DFT results

[rev-vdW-DF2] monoclinic SbB3N4 in C2/m, #12: mean distance from the Sb site to its 3 nearest neighbours = 2.089 Å
[DFT-PBE] monoclinic LaSbO3 in P21/m, #11: mean distance from the Sb site to its 3 nearest neighbours = 2.044 Å